formula; space group; system; method; remark; result
YRh2Sn; P4/mmm; Pb substituting for Sn, 1 in 8; TM; -; density of states within about 0.4 eV of the Fermi level 0.596 states/eV per atom
(11-20) VMo2CrN4 surface; P-6m2; 5.5 Å thick; DFT-LDA; -; work function 4.6 eV
vanadium diboride; -; (10-11)-oriented film, approximately 8 Å thick, with Hf on the outermost V sites; HSE; -; work function 3.7 eV
Sc3RuGa3Ge2; P31m; neutral Sc self-interstitial (Sc_i), 54-atom cell, μi = μi(pure element); SG4; doubtful: it includes the strain energy of another functional's geometry; formation energy 2.4 eV